formula  space group  functional  remark  E$_f$ [eV per atom]
hexagonal LiZnSb  P63mc  PBEsol  -  -0.4
Al$_4$Ge$_3$InLa$_2$  Amm2, No. 38  PBEsol  -  -0.4
CCdZr$_2$  P6$_3$/mmc, No. 194  mBEEF  doubtful: it includes the strain energy of another functional's geometry  -0.6
Ag$_4$Cd$_2$SSe$_7$Si$_2$  Pm, No. 6  PET-OMat-S (machine-learned potential)  -  -0.4
PbSSnTe  P2$_1$/m, No. 11  PET-MAD-S 1.6 (machine-learned potential)  -  -0.5
MnFePtAl  F-43m  PBEsol  -  -0.4
CuYS2  Pnma  r2SCAN+D3(BJ)  doubtful: it includes the strain energy of another functional's geometry  -1.6
AuNi$_2$Sn  Cmcm, No. 63  r2SCAN  -  -0.1
LaAgOS (lanthanum silver oxysulfide)  P4/nmm, No. 129  r2SCAN  -  -2.3
La$_2$O$_5$Pd$_2$  P4$_2$/m, No. 84  r2SCAN  -  -2.4
Ag$_4$Al$_5$Cu  P4/mmm, No. 123  PET-OMat-S (machine-learned potential)  -  -0.1
HLiSn  P2$_1$/m, No. 11  PBEsol  -  -0.2
Ti3Rh2CoAl3  P-62m  optB88-vdW  -  -0.7
AuHf$_4$N$_2$Sn  P$\bar{6}$m2, No. 187  OFR2  -  -1.2
In3Ga2As4Bi  R3m  PET-OMAD-S (machine-learned potential)  -  -0.1
As$_6$Ga$_7$N  I$\bar{4}$m2, No. 119  r2SCAN+SOC  doubtful: it includes the strain energy of another functional's geometry  -0.4
CoInPdSc  F$\bar{4}$3m, No. 216  HSE06  -  -0.8
GaAl2P3  Immm  HSE06  -  -0.2
HKRb$_2$Te  P4/mmm, No. 123  r2SCAN+D3(BJ)-ATM  -  -0.9
Ti3NiPd2Ge3  Amm2  r2SCAN  -  -0.7
TaNbPt  Fmmm  LDA  doubtful: it includes the strain energy of another functional's geometry  -0.4
Au$_2$CdSe$_4$Si  I$\bar{4}$2m, No. 121  PET-OMAD-S (machine-learned potential)  -  -0.2
C$_2$PSbTi$_4$  P$\bar{6}$m2, No. 187  PET-OMAD-S (machine-learned potential)  -  -1.0
Mn$_4$ScTi  F$\bar{4}$3m, No. 216  r2SCAN+rVV10  doubtful  -0.1